HSE06 run on KRbCrH5 [Pmmm] (remark: not the ground state) finished: average distance from K to its 10 nearest neighbors = 2.843 Å
r2SCAN run on Rb₃KF₈ [Immm] finished: average distance from K to its 10 nearest neighbors = 2.806 Å
r2SCAN run on KRbZnSnTe4 [I222] finished: average distance from K to its 10 nearest neighbors = 3.717 Å
r2SCAN run on ZrRbKClI₃Br₂ [P1] finished: average distance from K to its 10 nearest neighbors = 3.819 Å